DFT results

crystal, case, method, remark, result
clean TiN(100) surface, "reaction [C5H7O2]* + Mo(MeCp)(CO)2(NO) → [C5H7O2]Mo(MeCp)(CO)(NO)* + CO (Mo(MeCp)(CO)2(NO) = dicarbonyl(methylcyclopentadienyl)(nitrosyl)molybdenum) at a full inhibitor layer of acetylacetone (enol) (bound by Hacac → C5H7O2* + ½ H2; 3.4 per nm²), less one molecule per cell,, 1.78 nm² cell", rev-vdW-DF2//r2SCAN+rVV10, not checked against measurements; other bonds change too, "final-state energy with products adsorbed, relative to reactants at infinite separation 1.26 eV; reaction energy between isolated reactants and isolated products 1.38 eV"
the reaction AlH2F* → AlH2* + F* on Al/Rh-terminated RhAl(110), -, r2SCAN+rVV10//rev-vdW-DF2, this method puts whole depositions too far uphill, "reaction energy E_rxn, non-interacting separate adsorbates 1.36 eV"
surface step TaI5* + H* ⟶ TaI4* + HI* on Al3Ta(110) terminated by Al, -, RPBE//rev-vdW-DF2, this method puts whole depositions too far uphill, "reaction energy E_rxn, non-interacting separate adsorbates 0.00 eV"
SiCl2F2* dissociation to SiClF2* + Cl* over the Ru/Si-terminated CsCl-type RuSi(110) slab, -, RPBE//rev-vdW-DF2, not checked against measurements, "reaction energy E_rxn, non-interacting separate adsorbates -0.47 eV"
surface reaction CCHCH2CCCH2CHC(ads) + O(ads) → CCHCH2CCCHCHC(ads) + OH(ads) on Rh(211), -, RPBE//rev-vdW-DF2, not checked against measurements, "reaction energy E_rxn, non-interacting separate adsorbates -0.66 eV"
H-covered Si(001)-2×1, "reaction H* + H* → H2(g) (recombinative desorption) at the two atoms of one dimer (Si-H and Si-H), 2.36 nm² cell", r2SCAN+rVV10, not checked against measurements, "net reaction energy to the desorbed, separated products 2.23 eV; pre-desorption reaction energy (to adsorbed products) 2.18 eV; ΔE_des of the gaseous product 0.04 eV"
bare amorphous HfO2, "ligand transfer O* + SiF4 → O-SiF3* + F*, which hands F to a top Hf atom (originally bonded to 5 O), 1.19 nm² cell", RPBE//r2SCAN+rVV10, not checked against measurements; one patch of a glass that a learned potential made, "ΔE from the separated reactants to the product -1.40 eV; product energy relative to the isolated reactants, at the most favourable site found -1.55 eV"
*CNH → *CN + *H on the Ni/Si-terminated NiSi(111) facet, -, optB88-vdW//rev-vdW-DF2, not checked against measurements, "reaction energy E_rxn, non-interacting separate adsorbates -0.21 eV"
reaction Cu(CH3)* → Cu* + CH3* on Al-terminated θ-CuAl2(001), -, RPBE//rev-vdW-DF2, this method puts whole depositions too far uphill; the surface itself rearranges, "reaction energy E_rxn, non-interacting separate adsorbates -0.04 eV"
clean (110) facet of W, "reaction HfI4 → HfI3* + I* at a full inhibitor layer of butylphosphonic acid (bound by BuPO3H2 → PC4H10O3* + ½ H2; 5.4 per nm²), less one molecule per cell,, 1.48 nm² cell", optB88-vdW//r2SCAN+rVV10, "not checked against measurements; the inhibitors move aside, over an unknown barrier; the reference layer relaxed to a lower form", "final-state energy with products adsorbed, relative to reactants at infinite separation 0.43 eV"
the reaction cyclo[CH(SiCl)CHCHCHCH]* → cyclo[CH(Si)CHCHCHCH]* + Cl* on Mo/Si-terminated tetragonal MoSi2(110), -, optB88-vdW//rev-vdW-DF2, not checked against measurements, "reaction energy E_rxn, non-interacting separate adsorbates 0.10 eV"
clean (0001) facet of Co, "reaction [C5H14NSi]* + MoO2Cl2 → Cl* + [C5H14NSi]MoO2Cl* at a full inhibitor layer of (dimethylamino)trimethylsilane (bound by SiMe3(NMe2) → SiC5H14N* + ½ H2; 2.0 per nm²), less one molecule per cell,, 1.47 nm² cell", optB88-vdW//r2SCAN+rVV10, not checked against measurements; other bonds change too, "final-state energy with products adsorbed, relative to reactants at infinite separation -2.57 eV"
the reaction SiH2Br2* → SiH2Br* + Br* on Si-terminated tetragonal WSi2(112), -, RPBE//rev-vdW-DF2, not checked against measurements, "reaction energy E_rxn, non-interacting separate adsorbates -1.35 eV"
Si0.5Ge0.5(100)(2×1) with one F per dimer atom, "etch step (*Si)GeF3 + *Si-F → *Si + *Si + GeF4(g) (GeF4 leaving, with a neighbour's F; once the site has reacted with 2 F2), at a site where one Ge atom starts bonded to F at 1.70, F at 1.74, F at 1.75, Si at 2.38 Å, 1.22 nm² cell", HSE06-D3(BJ)//r2SCAN+rVV10, not checked against measurements; one random arrangement of the alloy; other bonds change too, "energy change of the surface reaction up to the adsorbed products, without desorption 1.96 eV"
reaction Mo(CH3C(CH2)(CH3)N)((CH3)3CN)(N(CH3)2)2* → Mo((CH3)3CN)(N(CH3)2)2* + CH3C(CH2)(CH3)N* on Mo(111), -, r2SCAN+rVV10//rev-vdW-DF2, this method puts whole depositions too far uphill, "reaction energy E_rxn, non-interacting separate adsorbates -1.55 eV"
reaction CH3C* → CH3* + C* on Si-terminated C54-TiSi2(111), -, rev-vdW-DF2, not checked against measurements; the surface itself rearranges, "reaction energy E_rxn, non-interacting separate adsorbates -0.07 eV"
amorphous SiO2 with 4.1 OH per nm², "reaction [C11H19O2]* + Hf(NMe2)4 → NMe2* + [C11H19O2]Hf(NMe2)3 (Hf(NMe2)4 = tetrakis(dimethylamido)hafnium) at a full inhibitor layer of 2,2,6,6-tetramethyl-3,5-heptanedione (enol) (bound by Hthd + OH* → C11H19O2* + H2O; 1.4 per nm²), 1.45 nm² cell", r2SCAN+rVV10, not checked against measurements; one patch of a glass that a learned potential made; the reference layer relaxed to a lower form; the slab has a lower form, "final-state energy with products adsorbed, relative to reactants at infinite separation -1.19 eV; reaction energy between isolated reactants and isolated products -0.78 eV"
a-SiC:H with 42 at.% H (modeled as Si40C44H60), "reaction Si-C + H2O → Si-OH + H-C of one molecule with one Si-C bond, at one 1.91 Å bond picked for a low product, with the attacked Si bonded to 1 H and 3 C, and the leaving C to 1 H and 3 Si at angles of 101°, 103° and 131° to the bond", r2SCAN on r2SCAN+rVV10 geometries, the same calculation in r2SCAN+rVV10 missed its lab check on reaction energies; the glass is a bond-switching model, "reaction energy ΔE referenced to the isolated molecule and the bare glass, negative if favorable -1.51 eV"
a-Si4O5N2, "reaction Si-N + NH3 → Si-NH2 + H-N of one molecule with one Si-N bond, at one 1.76 Å bond picked as typical, with the attacked Si bonded to 3 O and 1 N, and the leaving N to 3 Si at angles of 111° and 119° to the bond", PBE0-D3(BJ) on r2SCAN+rVV10 geometries, the same calculation in r2SCAN+rVV10 missed its lab check on reaction energies; a learned potential made the glass, "reaction energy ΔE referenced to the isolated molecule and the bare glass, negative if favorable 1.54 eV"
reaction SiCH2CHCH2* → CH2CHCH2* + Si* on Si-terminated IrSi(011) (axes b < a < c), -, rev-vdW-DF2, not checked against measurements, "reaction energy E_rxn, non-interacting separate adsorbates 0.00 eV"
reaction Ir(EtCp)* → Ir* + (EtCp)* on Ir(111), -, r2SCAN+rVV10//rev-vdW-DF2, this method puts whole depositions too far uphill, "reaction energy E_rxn, non-interacting separate adsorbates 0.68 eV"
the reaction SiBr2* → SiBr* + Br* on Si-terminated Mo3Si(110), -, rev-vdW-DF2, not checked against measurements, "reaction energy E_rxn, non-interacting separate adsorbates -0.09 eV"
reaction Co(CO)2* → Co(CO)* + CO* on Co/Si-terminated CoSi(100) precovered with 8.5 SiCl per nm², 1.17 nm² cell, RPBE//rev-vdW-DF2, "this method puts whole depositions too far uphill; the layer rearranges into a higher form than its reference, and a lower one may exist; the search may have missed a lower arrangement of the layer", "reaction energy E_rxn, non-interacting separate adsorbates -1.06 eV"
dissociation of Mo(HI)(NH)I2* into Mo(NH)I2* and HI* on Mo/N-terminated β-Mo2N(001), -, rev-vdW-DF2, this method puts whole depositions too far uphill; a bond is so stretched that an adsorbate may be little more than its pieces; the program warned about an electronic state, "reaction energy E_rxn, non-interacting separate adsorbates -0.17 eV"
a-TiSi2O6, "reaction Ti-O + H2O → Ti-OH + H-O of one molecule with one Ti-O bond, lowest found in a search over such bonds", PBE0-D3(BJ) on r2SCAN+rVV10 geometries, the same calculation in r2SCAN+rVV10 missed its lab check on reaction energies; a learned potential made the glass; the search is unsure in glasses with a metal, "reaction energy ΔE referenced to the isolated molecule and the bare glass, negative if favorable -1.56 eV"
H abstraction from HCOOH* by Me-amd* yielding HCOO* and HMe-amd* on the (111) surface of copper, "HMe-amd: N,N'-dimethylacetamidine, Me-amd: N,N'-dimethylacetamidinate", RPBE//rev-vdW-DF2, not checked against measurements, "reaction energy E_rxn, non-interacting separate adsorbates -0.42 eV"
the reaction ScCp2Cl* + AlH2* → ScCp2* + AlH2Cl* on Al/Sc-terminated Al3Sc(111), -, rev-vdW-DF2, this method puts whole depositions too far uphill, "reaction energy E_rxn, non-interacting separate adsorbates 0.32 eV"
decomposition of adsorbed Al(CH3CH(CH2)CH3)I2 to adsorbed AlI2 and CH3CH(CH2)CH3 on aluminum-terminated Al3Ti(110), -, RPBE//rev-vdW-DF2, this method puts whole depositions too far uphill; an adsorbate has partly split, "reaction energy E_rxn, non-interacting separate adsorbates 0.00 eV"
N(CH3)2* → CH3NCH2* + H* on the Al-terminated RuAl(100) surface, -, r2SCAN+rVV10//rev-vdW-DF2, not checked against measurements, "reaction energy E_rxn, non-interacting separate adsorbates 0.68 eV"
the reaction C2H2* → CHC* + H* on N-terminated ε-TaN(10-11), -, r2SCAN+rVV10//rev-vdW-DF2, not checked against measurements, "reaction energy E_rxn, non-interacting separate adsorbates 0.06 eV"
a-TiO2 slab with 4.1 surface OH per nm², "reaction [C2H3O2]* + Hf(NMe2)4 → NMe2* + [C2H3O2]Hf(NMe2)3* (Hf(NMe2)4 = tetrakis(dimethylamido)hafnium) at a full inhibitor layer of acetic acid (bound by AcOH + OH* → C2H3O2* + H2O; 4.1 per nm²), less one molecule per cell,, 1.46 nm² cell", r2SCAN+rVV10, not checked against measurements; one patch of a glass that a learned potential made; other bonds change too, "final-state energy with products adsorbed, relative to reactants at infinite separation -1.45 eV"
reaction cyclo[C(C(C)(CH))CHCHCCHCH]* → CHCHC(C(C)(CH))CHCHC* on Ru(10-11), -, rev-vdW-DF2, not checked against measurements, "reaction energy E_rxn, non-interacting separate adsorbates -0.40 eV"